formula, case, method, remark, stable charge with the Fermi level at the VBM of amorphous Si3N4 [e], stable charge with the Fermi level at the CBM of amorphous Si3N4 [e]
extra H atom at an interstitial site near the amorphous Al2O3/amorphous Si3N4 interface, "within amorphous Si3N4, 2.4 Å off interface 2, attached to 1 N in charge state q = +1, to 1 Si in charge state q = -1", HSE06, one site in one model; shallow levels aren't counted; its depth differs with its charge, 1, -1